Task: estimate the r²SCAN linear response result for Fe2NiH (I4mm) (transition: Curie).
Answer: mean-field Curie temperature by linear response 2211 K, Curie-Weiss temperature by linear response 2201 K, magnon bandwidth by linear response 654 meV and spin-wave stiffness by linear response 515 meV Å²

Q: What does r²SCAN linear response give for cubic Zn9Co4 (I-43m, cubic) (transition: Curie)?
A: The mean-field Curie temperature by linear response is 1662 K, the Curie-Weiss temperature by linear response is 1660 K, the magnon bandwidth by linear response is 726 meV and the spin-wave stiffness by linear response is 500 meV Å².